Relaxed structures from a DFT study of S on C's site next to a vacancy of Si in SiC (P63mc)

They can include metastable forms and reference structures, such as a clean host or a free molecule. Learned potentials proposed many of the starting structures, and made any amorphous part.

A periodic cell (C79SSi79, charge -2), relaxed in HSE06:
159
Lattice="-6.1558 10.6622 0 7.6948 -2.6655 -10.0772 -12.3116 -5.3311 0" pbc="T T T"
Si -1.544 -2.669 -10.075
Si 1.555 2.662 -10.075
Si 0.001 5.329 -10.067
Si -1.433 2.578 -10.013
Si -3.1 5.464 -10.015
C -6.155 -5.33 -8.196
C -3.073 -5.332 -8.192
C -7.696 -2.665 -8.192
C -4.613 -2.661 -8.192
C -1.533 -2.662 -8.182
C 1.538 -2.665 -8.187
C 4.616 -2.665 -8.19
C -9.232 0.001 -8.194
C -6.15 0.006 -8.198
C -3.074 0.002 -8.188
C 0.002 0 -8.185
C 3.075 0 -8.191
C -10.774 2.662 -8.191
C -7.687 2.666 -8.198
C -1.523 2.658 -8.158
C 1.543 2.665 -8.185
C -6.152 5.332 -8.189
C -3.076 5.346 -8.161
C 0.001 5.33 -8.183
C -4.599 2.675 -8.003
Si -4.61 -6.22 -7.571
Si -3.075 -3.553 -7.569
Si -0.003 -3.568 -7.56
Si -6.152 -3.547 -7.571
Si -7.678 -0.875 -7.572
Si -4.617 -0.871 -7.572
Si -1.551 -0.884 -7.56
Si 1.536 -0.891 -7.556
Si 4.617 -0.886 -7.567
Si -9.213 1.784 -7.572
Si -6.108 1.804 -7.585
Si -3.119 1.788 -7.551
Si 3.085 1.779 -7.556
Si -7.68 4.433 -7.572
Si -4.628 4.4 -7.552
Si 1.548 4.446 -7.555
Si 0.003 7.11 -7.555
Si 0.011 1.771 -7.536
Si -1.538 4.442 -7.546
Si -3.081 7.117 -7.54
C -7.703 -6.223 -5.684
C -9.231 -3.555 -5.665
C -6.156 -3.554 -5.68
C -3.078 -3.555 -5.668
C -10.772 -0.889 -5.66
C -7.696 -0.888 -5.675
C -4.616 -0.882 -5.665
C -1.537 -0.892 -5.658
C 1.535 -0.891 -5.667
C -12.314 1.777 -5.665
C -9.234 1.775 -5.675
C -6.177 1.765 -5.652
C -10.773 4.441 -5.68
C -7.689 4.439 -5.666
C -1.54 4.442 -5.653
C -6.159 7.11 -5.659
C -3.08 7.114 -5.658
C -3.046 1.761 -5.634
C 0.011 1.775 -5.648
C -4.616 4.476 -5.635
Si -6.169 -5.338 -5.062
Si -4.621 -2.656 -5.063
Si -4.617 2.665 -5.087
Si -9.228 5.322 -5.063
Si -10.763 -2.666 -5.028
Si -7.69 -2.659 -5.045
Si -1.539 -2.666 -5.042
Si -12.312 0.002 -5.03
Si -9.229 0.002 -5.04
Si -6.163 0.008 -5.043
Si -3.073 0.002 -5.033
Si 0 -0.004 -5.032
Si 3.076 -0.004 -5.04
Si -10.766 2.664 -5.045
Si -7.691 2.655 -5.043
Si -1.536 2.658 -5.026
Si -6.152 5.333 -5.033
Si -3.085 5.336 -5.026
Si -4.621 7.996 -5.034
Si -1.543 8 -5.036
C -9.241 -5.342 -3.174
C -7.688 -2.657 -3.173
C -4.622 -2.663 -3.163
C -9.233 0 -3.152
C -13.862 2.665 -3.171
C -10.761 2.667 -3.173
C -4.615 2.665 -3.163
C -12.34 5.315 -3.201
C -9.234 5.325 -3.163
C -10.766 -2.667 -3.142
C -12.309 0.005 -3.144
C -6.155 -0.002 -3.149
C -3.081 -0.008 -3.14
C -0.002 -0.002 -3.146
C -7.695 2.667 -3.148
C -1.532 2.668 -3.138
C -6.165 5.332 -3.14
C -3.073 5.334 -3.14
C -7.701 7.993 -3.145
C -4.623 7.994 -3.148
Si -10.81 6.198 -2.683
Si -10.76 -4.449 -2.504
Si -7.716 -4.436 -2.485
Si -12.303 -1.772 -2.51
Si -9.22 -1.781 -2.505
Si -6.168 -1.777 -2.524
Si -3.084 -1.782 -2.519
Si -13.848 0.903 -2.501
Si -10.769 0.901 -2.506
Si -7.697 0.887 -2.522
Si -4.621 0.893 -2.525
Si -1.539 0.887 -2.517
Si -12.315 3.533 -2.484
Si -9.239 3.543 -2.524
Si -6.153 3.549 -2.525
Si -15.383 3.558 -2.519
Si -3.081 3.554 -2.522
Si -7.701 6.216 -2.519
Si -4.617 6.219 -2.517
Si -6.157 8.884 -2.515
C -12.301 3.38 -0.711
C -13.999 6.315 -0.712
C -10.802 -4.456 -0.617
C -12.309 -1.776 -0.62
C -6.17 -1.756 -0.626
C -9.234 -1.75 -0.615
C -13.872 0.871 -0.615
C -10.749 0.874 -0.616
C -7.695 0.889 -0.624
C -4.624 0.889 -0.625
C -1.55 0.888 -0.623
C -9.22 3.531 -0.626
C -3.085 3.545 -0.625
C -15.391 3.554 -0.632
C -6.154 3.552 -0.624
C -7.693 6.216 -0.619
C -4.618 6.219 -0.623
C -9.235 8.887 -0.62
C -6.165 8.878 -0.622
S -11.051 6.057 -0.511
Si -10.761 -2.672 -0.01
Si -7.714 -2.715 -0.018
Si -12.31 0.014 -0.01
Si -6.168 0.009 -0.001
Si -3.081 0.014 0
Si -0.006 0 -0.002
Si -16.913 2.674 -0.007
Si -13.804 2.699 -0.027
Si -10.823 2.673 -0.018
Si -7.69 2.652 0
Si -4.617 2.664 -0.003
Si -1.536 2.67 -0.007
Si -3.076 5.325 -0.004
Si -15.338 5.354 -0.028

A periodic cell (C79SSi79, charge -1, net moment 1 μB), relaxed in HSE06:
159
Lattice="-6.1558 10.6622 0 7.6948 -2.6655 -10.0772 -12.3116 -5.3311 0" pbc="T T T"
Si 0.002 -5.328 -10.071
Si 1.545 -2.65 -10.072
Si -6.177 -0.024 -10.076
Si -3.086 -0.005 -10.057
Si 0.016 0.019 -10.066
Si -4.746 2.582 -10.012
Si -3.048 5.48 -10.008
C -6.157 -5.329 -8.19
C -3.076 -5.329 -8.194
C -7.695 -2.668 -8.185
C -4.619 -2.666 -8.189
C -1.536 -2.66 -8.191
C 1.541 -2.66 -8.185
C 4.617 -2.661 -8.188
C -9.237 -0.002 -8.187
C -6.162 -0.005 -8.186
C -3.085 0.001 -8.181
C 0 0.007 -8.185
C 3.076 0.003 -8.188
C -10.775 2.669 -8.19
C -7.7 2.661 -8.191
C -4.635 2.657 -8.165
C 1.533 2.668 -8.19
C -6.153 5.333 -8.19
C -3.076 5.345 -8.163
C -0.002 5.33 -8.19
C -1.555 2.661 -8.03
Si -4.618 -6.22 -7.567
Si -6.159 -3.553 -7.561
Si -3.074 -3.55 -7.566
Si 0.001 -3.548 -7.557
Si -7.704 -0.893 -7.557
Si -4.615 -0.886 -7.558
Si -1.537 -0.874 -7.561
Si 1.531 -0.876 -7.556
Si 4.612 -0.885 -7.563
Si -9.243 1.772 -7.561
Si -0.043 1.808 -7.573
Si 3.061 1.785 -7.564
Si -7.693 4.44 -7.567
Si -4.616 4.443 -7.552
Si -1.527 4.394 -7.559
Si 1.526 4.435 -7.563
Si -0.002 7.095 -7.565
Si -6.168 1.768 -7.541
Si -3.039 1.793 -7.547
Si -3.077 7.121 -7.537
C -7.699 -6.221 -5.667
C -9.23 -3.554 -5.661
C -6.155 -3.556 -5.664
C -3.074 -3.553 -5.675
C -10.775 -0.888 -5.659
C -7.697 -0.89 -5.659
C -4.62 -0.889 -5.664
C -1.539 -0.881 -5.667
C 1.539 -0.89 -5.659
C -12.315 1.78 -5.668
C -9.237 1.777 -5.666
C -6.161 1.77 -5.657
C -10.77 4.443 -5.675
C -7.684 4.436 -5.682
C -4.61 4.438 -5.666
C -6.156 7.108 -5.666
C -3.082 7.114 -5.651
C -3.105 1.762 -5.638
C 0.022 1.767 -5.647
C -1.538 4.469 -5.644
Si -6.161 -5.338 -5.064
Si -4.612 -2.661 -5.062
Si -10.779 2.664 -5.051
Si -1.538 2.666 -5.077
Si -9.216 5.325 -5.069
Si -7.697 -2.667 -5.042
Si -1.538 -2.655 -5.043
Si -9.24 -0.001 -5.039
Si -6.157 -0.003 -5.037
Si -3.08 0.004 -5.033
Si 0.003 0.009 -5.035
Si 3.073 0.001 -5.042
Si -7.694 2.663 -5.046
Si -4.617 2.659 -5.029
Si 1.536 2.662 -5.037
Si -6.148 5.327 -5.042
Si -3.071 5.331 -5.031
Si -0.005 5.333 -5.036
Si -4.622 7.998 -5.031
Si -1.54 7.994 -5.04
C -4.611 -2.66 -3.165
C -10.78 2.665 -3.166
C -7.685 2.664 -3.168
C -1.538 2.667 -3.161
C -12.318 5.323 -3.165
C -9.208 5.324 -3.195
C -6.15 5.322 -3.172
C -7.699 8.005 -3.17
C -9.233 -5.333 -3.149
C -10.766 -2.661 -3.144
C -7.69 -2.666 -3.145
C -12.307 0.003 -3.145
C -9.23 0.004 -3.147
C -6.151 -0.003 -3.147
C -3.077 -0.002 -3.144
C 0.001 -0.003 -3.144
C -13.855 2.664 -3.15
C -4.62 2.667 -3.143
C -3.082 5.333 -3.144
C -4.624 7.993 -3.144
Si -10.751 6.206 -2.691
Si -10.776 -4.44 -2.52
Si -7.698 -4.444 -2.524
Si -12.314 -1.778 -2.525
Si -9.233 -1.772 -2.517
Si -6.15 -1.777 -2.522
Si -3.062 -1.775 -2.522
Si -13.853 0.881 -2.519
Si -10.772 0.892 -2.516
Si -7.69 0.895 -2.517
Si -4.611 0.893 -2.517
Si -1.535 0.895 -2.524
Si -15.398 3.548 -2.518
Si -12.314 3.542 -2.526
Si -9.227 3.55 -2.546
Si -6.157 3.563 -2.518
Si -3.075 3.553 -2.522
Si -7.664 6.232 -2.485
Si -4.627 6.213 -2.503
Si -6.165 8.881 -2.504
C -9.238 3.339 -0.712
C -7.557 6.302 -0.706
C -10.771 -4.43 -0.625
C -12.309 -1.778 -0.626
C -9.223 -1.771 -0.622
C -6.148 -1.778 -0.623
C -13.845 0.877 -0.623
C -10.778 0.878 -0.621
C -7.68 0.885 -0.623
C -4.611 0.894 -0.621
C -1.532 0.901 -0.626
C -12.334 3.531 -0.625
C -15.395 3.551 -0.623
C -6.15 3.562 -0.627
C -3.073 3.553 -0.624
C -13.864 6.219 -0.625
C -4.59 6.209 -0.614
C -9.215 8.91 -0.625
C -6.149 8.917 -0.615
S -10.526 6.061 -0.528
Si -12.308 -5.324 -0.002
Si -10.768 -2.659 -0.005
Si -12.311 -0.006 -0.001
Si -9.225 0.01 -0.001
Si -3.064 0.02 -0.001
Si -4.621 2.678 -0.003
Si -1.538 2.67 -0.004
Si -15.412 5.324 0
Si -3.076 5.328 0
Si -6.199 5.361 -0.017
Si -7.677 7.949 -0.014
Si -4.632 7.987 -0.004

A periodic cell (C79SSi79, net moment 2 μB), relaxed in HSE06:
159
Lattice="-6.1558 10.6622 0 7.6948 -2.6655 -10.0772 -12.3116 -5.3311 0" pbc="T T T"
Si -4.609 -2.659 -10.075
Si 1.536 -2.667 -10.076
Si 4.615 -2.668 -10.076
Si -3.08 0.007 -10.064
Si -0.01 0.003 -10.072
Si 3.076 0.001 -10.075
Si 1.536 2.671 -10.074
Si -3.081 5.321 -10.072
Si 0.003 5.325 -10.075
C -4.76 2.743 -8.256
C -1.39 2.749 -8.255
C -6.159 -5.337 -8.191
C -3.077 -5.33 -8.189
C -7.69 -2.668 -8.19
C -4.625 -2.677 -8.187
C -1.531 -2.671 -8.188
C 1.541 -2.665 -8.188
C 4.614 -2.666 -8.189
C -3.08 -0.134 -8.25
C -9.234 -0.001 -8.189
C -6.16 -0.004 -8.185
C 0.004 -0.002 -8.182
C 3.079 -0.001 -8.188
C -10.776 2.671 -8.192
C -7.712 2.663 -8.189
C 1.556 2.664 -8.186
C -6.159 5.339 -8.188
C -3.078 5.334 -8.182
C 0.007 5.346 -8.186
Si -4.615 -6.217 -7.562
Si -6.155 -3.56 -7.563
Si -0.001 -3.553 -7.564
Si -3.076 -3.55 -7.565
Si -7.693 -0.889 -7.563
Si -4.604 -0.878 -7.576
Si -1.555 -0.874 -7.576
Si 1.538 -0.889 -7.561
Si 4.616 -0.891 -7.56
Si -9.242 1.777 -7.563
Si -6.154 1.774 -7.571
Si 0 1.775 -7.568
Si 3.087 1.776 -7.561
Si -7.693 4.441 -7.564
Si -4.614 4.434 -7.569
Si -1.54 4.441 -7.567
Si 1.54 4.442 -7.561
Si -3.079 7.107 -7.56
Si 0.001 7.116 -7.562
S -3.077 1.784 -5.91
C -7.697 -6.222 -5.666
C -9.221 -3.556 -5.665
C -6.16 -3.564 -5.667
C -3.077 -3.555 -5.665
C -10.769 -0.887 -5.663
C -7.694 -0.89 -5.666
C -4.633 -0.911 -5.663
C -1.524 -0.906 -5.663
C 1.54 -0.888 -5.664
C -12.311 1.789 -5.666
C -9.246 1.776 -5.667
C -6.184 1.774 -5.661
C 0.03 1.776 -5.659
C -10.773 4.445 -5.667
C -7.697 4.443 -5.665
C -4.627 4.466 -5.66
C -1.526 4.47 -5.66
C -6.152 7.111 -5.666
C -3.078 7.109 -5.663
Si -6.159 -5.337 -5.04
Si -10.743 -2.662 -5.038
Si -7.689 -2.666 -5.041
Si -4.627 -2.69 -5.04
Si -1.531 -2.683 -5.041
Si -3.079 -0.176 -4.986
Si -12.295 0.024 -5.04
Si -9.231 0.001 -5.041
Si -6.163 -0.006 -5.034
Si 0.008 -0.005 -5.034
Si 3.08 -0.002 -5.041
Si -10.776 2.672 -5.04
Si -7.723 2.668 -5.039
Si -4.771 2.754 -4.982
Si -1.384 2.756 -4.982
Si -9.237 5.331 -5.041
Si -6.17 5.348 -5.039
Si -3.078 5.341 -5.032
Si -4.615 7.998 -5.039
Si -1.541 7.999 -5.039
C -9.235 -5.333 -3.156
C -7.692 -2.664 -3.155
C -4.618 -2.67 -3.151
C -12.309 0.003 -3.154
C -9.23 0 -3.156
C -13.852 2.665 -3.153
C -10.774 2.666 -3.155
C -7.699 2.667 -3.15
C -12.314 5.329 -3.155
C -9.234 5.331 -3.154
C -6.157 5.332 -3.152
C -7.694 7.997 -3.153
C -4.617 7.997 -3.15
C -10.766 -2.663 -3.149
C -6.158 -0.002 -3.148
C -3.079 -0.009 -3.136
C 0.003 -0.001 -3.149
C -4.626 2.671 -3.133
C -1.529 2.671 -3.134
C -3.077 5.334 -3.148
Si -10.767 -4.442 -2.517
Si -7.697 -4.442 -2.525
Si -12.292 -1.765 -2.501
Si -9.227 -1.774 -2.516
Si -6.156 -1.782 -2.515
Si -3.079 -1.798 -2.502
Si -13.847 0.893 -2.515
Si -10.769 0.89 -2.521
Si -7.699 0.89 -2.515
Si -4.627 0.883 -2.513
Si -1.53 0.883 -2.515
Si -15.388 3.555 -2.518
Si -12.312 3.553 -2.518
Si -9.24 3.555 -2.515
Si -6.175 3.564 -2.5
Si -3.078 3.565 -2.513
Si -10.776 6.214 -2.516
Si -7.696 6.22 -2.52
Si -4.619 6.223 -2.515
Si -6.155 8.882 -2.516
C -10.773 -4.442 -0.626
C -12.309 -1.776 -0.618
C -9.231 -1.776 -0.625
C -6.154 -1.779 -0.622
C -13.848 0.889 -0.624
C -10.771 0.883 -0.644
C -7.695 0.89 -0.622
C -4.617 0.888 -0.625
C -1.541 0.888 -0.627
C -15.389 3.554 -0.624
C -12.313 3.552 -0.633
C -9.235 3.553 -0.63
C -6.16 3.556 -0.615
C -3.078 3.553 -0.625
C -13.857 6.222 -0.644
C -10.774 6.218 -0.63
C -7.689 6.223 -0.639
C -4.616 6.219 -0.624
C -9.235 8.88 -0.616
C -6.156 8.886 -0.624
Si -10.768 -2.665 0.001
Si -7.695 -2.672 -0.001
Si -15.386 0.003 0
Si -9.239 0.003 0
Si 0.002 0 -0.001
Si -16.926 2.667 0
Si -13.845 2.669 0.001
Si -1.538 2.665 0
Si -15.386 5.333 -0.002
Si -12.308 5.323 0
Si -9.241 5.324 0.001

A periodic cell (C79SSi79, charge +1, net moment 1 μB), relaxed in HSE06:
159
Lattice="-6.1558 10.6622 0 7.6948 -2.6655 -10.0772 -12.3116 -5.3311 0" pbc="T T T"
Si -6.158 0.001 -10.074
Si -3.079 0.001 -10.076
Si -4.616 2.667 -10.075
C -9.238 -0.212 -8.265
C -7.513 2.778 -8.27
C -6.154 -5.332 -8.189
C -3.066 -5.302 -8.191
C -7.689 -2.677 -8.19
C -4.617 -2.661 -8.188
C -1.532 -2.656 -8.191
C 1.541 -2.659 -8.192
C 4.614 -2.668 -8.19
C -6.156 0 -8.186
C -3.078 -0.002 -8.188
C 0.002 -0.004 -8.19
C 3.086 -0.004 -8.188
C 1.532 2.648 -8.189
C -4.603 2.666 -8.187
C -1.539 2.653 -8.19
C -6.146 5.35 -8.189
C -3.081 5.329 -8.189
C -0.019 5.305 -8.191
S -10.525 2.524 -8.107
Si -6.157 -3.541 -7.554
Si -3.067 -3.523 -7.557
Si 0.004 -3.542 -7.558
Si -4.616 -0.885 -7.556
Si -1.537 -0.884 -7.559
Si 1.541 -0.886 -7.559
Si -3.075 1.771 -7.557
Si -0.003 1.766 -7.558
Si 3.08 1.775 -7.558
Si -4.62 4.441 -7.557
Si -1.56 4.416 -7.557
Si -3.097 7.103 -7.557
Si -4.601 -6.055 -7.489
Si -7.679 -0.893 -7.548
Si 4.616 -0.889 -7.547
Si -6.143 1.768 -7.549
Si 1.521 4.422 -7.545
Si -7.687 4.47 -7.546
Si -0.135 7.012 -7.489
C -7.694 -6.221 -5.658
C -9.234 -3.553 -5.665
C -6.158 -3.551 -5.661
C -3.08 -3.55 -5.664
C -10.782 -0.891 -5.661
C -7.695 -0.888 -5.662
C -4.62 -0.887 -5.662
C -1.541 -0.888 -5.664
C 1.539 -0.888 -5.665
C -6.154 1.777 -5.662
C -3.079 1.775 -5.663
C -0.002 1.774 -5.664
C -4.619 4.442 -5.663
C -1.542 4.439 -5.663
C -7.697 4.451 -5.661
C -6.158 7.111 -5.665
C -3.082 7.107 -5.664
C -12.335 1.771 -5.638
C -10.779 4.463 -5.638
C -9.243 1.779 -5.439
Si -6.169 -5.318 -5.021
Si -7.698 -2.662 -5.039
Si -4.619 -2.661 -5.037
Si -1.541 -2.664 -5.045
Si -9.237 -0.021 -5.036
Si -6.158 0.002 -5.035
Si -3.081 -0.001 -5.043
Si -0.002 -0.001 -5.047
Si 3.076 0.002 -5.045
Si -10.797 2.678 -5.017
Si -7.678 2.678 -5.037
Si -4.616 2.666 -5.039
Si -1.541 2.661 -5.042
Si 1.536 2.663 -5.045
Si -9.224 5.342 -5.021
Si -6.154 5.335 -5.04
Si -3.081 5.328 -5.039
Si -0.006 5.316 -5.021
Si -4.62 7.997 -5.046
Si -1.559 8.001 -5.022
C -9.228 -5.331 -3.159
C -10.772 -2.66 -3.158
C -7.695 -2.662 -3.153
C -3.081 -0.002 -3.153
C 0.001 -0.002 -3.151
C -1.538 2.667 -3.152
C -6.157 5.33 -3.153
C -3.075 5.328 -3.153
C -7.701 7.991 -3.158
C -4.614 7.992 -3.159
C -4.619 -2.666 -3.15
C -12.314 -0.001 -3.142
C -9.236 -0.007 -3.138
C -6.156 0.001 -3.149
C -13.856 2.667 -3.142
C -10.788 2.673 -3.132
C -7.689 2.671 -3.14
C -4.615 2.666 -3.149
C -12.313 5.333 -3.144
C -9.234 5.332 -3.142
Si -10.76 -4.433 -2.553
Si -6.159 8.867 -2.553
Si -7.691 -4.435 -2.526
Si -12.311 -1.778 -2.52
Si -9.232 -1.779 -2.516
Si -6.156 -1.775 -2.52
Si -3.081 -1.779 -2.524
Si -13.854 0.888 -2.515
Si -10.773 0.888 -2.515
Si -7.695 0.89 -2.52
Si -4.619 0.889 -2.521
Si -1.549 0.892 -2.543
Si -15.393 3.555 -2.524
Si -12.322 3.56 -2.505
Si -9.233 3.554 -2.515
Si -6.151 3.555 -2.514
Si -3.078 3.553 -2.521
Si -10.773 6.222 -2.515
Si -7.693 6.216 -2.519
Si -4.616 6.212 -2.53
C -10.757 -4.429 -0.656
C -6.159 8.863 -0.655
C -12.31 -1.775 -0.625
C -9.232 -1.777 -0.621
C -6.155 -1.775 -0.625
C -13.852 0.89 -0.622
C -10.773 0.89 -0.622
C -7.692 0.889 -0.625
C -4.611 0.887 -0.624
C -1.542 0.89 -0.634
C -3.072 3.55 -0.624
C -15.391 3.556 -0.631
C -12.316 3.556 -0.616
C -9.234 3.552 -0.623
C -6.151 3.552 -0.621
C -13.839 6.228 -0.64
C -10.771 6.219 -0.622
C -7.693 6.216 -0.624
C -4.615 6.206 -0.641
C -9.234 8.882 -0.627
Si 0.015 -0.009 -0.21
Si -13.844 -2.66 -0.007
Si -10.77 -2.653 -0.009
Si -7.691 -2.663 -0.001
Si -12.311 0.006 -0.001
Si -9.231 0.004 -0.003
Si -6.155 0.001 -0.004
Si -3.081 -0.009 -0.008
Si -7.693 2.664 -0.002
Si -4.613 2.664 0
Si -15.378 5.331 -0.029
Si -9.234 5.326 -0.002
Si -6.153 5.326 -0.001
Si -3.076 5.329 -0.002
Si -10.777 7.994 -0.002
Si -7.705 7.987 -0.01
Si -4.609 7.988 -0.028

A periodic cell (C79SSi79, net moment 2 μB), relaxed in HSE06:
159
Lattice="-6.1558 10.6622 0 7.6948 -2.6655 -10.0772 -12.3116 -5.3311 0" pbc="T T T"
Si 0 -5.332 -10.073
Si -7.694 -2.663 -10.075
Si -6.159 0.004 -10.07
Si -4.619 2.665 -10.07
Si 1.543 2.663 -10.074
C -9.24 -0.202 -8.258
C -7.523 2.773 -8.256
C -6.153 -5.332 -8.19
C -3.065 -5.304 -8.19
C -7.687 -2.675 -8.187
C -4.617 -2.662 -8.188
C -1.533 -2.657 -8.19
C 1.541 -2.659 -8.191
C 4.613 -2.668 -8.191
C -6.158 0.001 -8.185
C -3.079 -0.003 -8.187
C 0.001 -0.004 -8.189
C 3.086 -0.003 -8.186
C 1.531 2.649 -8.186
C -4.603 2.663 -8.183
C -1.539 2.653 -8.189
C -6.148 5.349 -8.185
C -3.081 5.328 -8.188
C -0.018 5.305 -8.193
S -10.541 2.528 -8.142
Si -6.158 -3.542 -7.553
Si -3.068 -3.527 -7.556
Si 0.004 -3.545 -7.557
Si -4.621 -0.884 -7.556
Si -1.538 -0.885 -7.56
Si 1.542 -0.886 -7.559
Si -3.077 1.772 -7.556
Si -0.001 1.767 -7.557
Si 3.081 1.779 -7.557
Si -4.622 4.439 -7.555
Si -1.557 4.417 -7.557
Si -3.095 7.103 -7.556
Si -4.598 -6.066 -7.491
Si -7.69 -0.882 -7.541
Si 4.618 -0.889 -7.547
Si -6.155 1.772 -7.541
Si 1.531 4.43 -7.539
Si -7.688 4.457 -7.537
Si -0.127 7.014 -7.492
C -7.691 -6.222 -5.658
C -9.233 -3.553 -5.663
C -6.158 -3.555 -5.66
C -3.079 -3.552 -5.663
C -10.776 -0.888 -5.657
C -7.695 -0.889 -5.657
C -4.62 -0.889 -5.663
C -1.539 -0.888 -5.664
C 1.541 -0.888 -5.665
C -6.154 1.778 -5.656
C -3.078 1.776 -5.662
C 0 1.776 -5.663
C -7.695 4.447 -5.655
C -4.618 4.442 -5.661
C -1.541 4.44 -5.664
C -6.155 7.11 -5.663
C -3.078 7.108 -5.664
C -12.325 1.771 -5.642
C -9.228 1.775 -5.557
C -10.774 4.455 -5.641
Si -9.231 0.042 -5.056
Si -7.728 2.644 -5.055
Si -6.16 -5.326 -5.023
Si -10.771 -2.659 -5.044
Si -7.698 -2.656 -5.038
Si -4.619 -2.663 -5.038
Si -1.54 -2.666 -5.046
Si -12.309 -0.012 -5.026
Si -6.163 0.005 -5.038
Si -3.083 -0.001 -5.046
Si 0 0 -5.047
Si 3.079 0.003 -5.045
Si -10.732 2.642 -5.041
Si -13.857 2.667 -5.024
Si -4.623 2.663 -5.038
Si -1.54 2.663 -5.044
Si -9.222 5.334 -5.025
Si -6.159 5.328 -5.038
Si -3.08 5.327 -5.04
Si -4.617 7.996 -5.045
C -9.228 -5.331 -3.158
C -10.771 -2.661 -3.157
C -7.695 -2.665 -3.15
C -3.084 -0.003 -3.157
C 0 -0.002 -3.153
C -1.538 2.67 -3.156
C -6.155 5.331 -3.15
C -3.074 5.33 -3.153
C -7.701 7.991 -3.159
C -4.613 7.993 -3.159
C -4.619 -2.667 -3.149
C -12.313 0 -3.143
C -9.235 -0.014 -3.139
C -6.157 0.001 -3.148
C -13.854 2.667 -3.142
C -10.787 2.673 -3.138
C -7.681 2.674 -3.139
C -4.614 2.667 -3.147
C -12.312 5.331 -3.144
C -9.234 5.331 -3.142
Si -10.76 -4.432 -2.551
Si -6.159 8.867 -2.552
Si -7.69 -4.437 -2.523
Si -12.309 -1.776 -2.523
Si -9.231 -1.773 -2.517
Si -6.159 -1.774 -2.52
Si -3.081 -1.78 -2.526
Si -13.851 0.889 -2.515
Si -10.765 0.89 -2.521
Si -7.701 0.893 -2.525
Si -4.622 0.89 -2.522
Si -1.553 0.895 -2.55
Si -9.231 3.545 -2.521
Si -15.391 3.555 -2.522
Si -12.312 3.555 -2.509
Si -6.156 3.553 -2.515
Si -3.078 3.555 -2.521
Si -10.772 6.219 -2.516
Si -7.693 6.214 -2.519
Si -4.616 6.213 -2.528
C -10.761 -4.43 -0.657
C -6.162 8.866 -0.659
C -12.31 -1.775 -0.625
C -9.232 -1.78 -0.619
C -6.156 -1.776 -0.624
C -13.852 0.891 -0.622
C -10.773 0.889 -0.622
C -7.693 0.888 -0.625
C -4.615 0.888 -0.624
C -1.555 0.896 -0.65
C -15.393 3.556 -0.629
C -12.317 3.556 -0.615
C -9.234 3.552 -0.623
C -6.15 3.554 -0.618
C -3.073 3.554 -0.623
C -13.844 6.225 -0.636
C -10.772 6.218 -0.622
C -7.693 6.216 -0.624
C -4.616 6.21 -0.64
C -9.236 8.882 -0.628
Si -0.001 -0.001 -0.212
Si -13.846 -2.658 -0.008
Si -10.77 -2.656 -0.007
Si -12.311 0.006 -0.001
Si -9.232 0.002 -0.004
Si -6.158 0.001 -0.004
Si -3.084 -0.007 -0.01
Si -10.775 2.666 0
Si -7.693 2.664 -0.003
Si -4.614 2.666 0.001
Si -15.385 5.329 -0.013
Si -9.235 5.325 -0.001
Si -10.778 7.993 -0.002
Si -7.704 7.988 -0.01
Si -4.612 7.993 -0.015
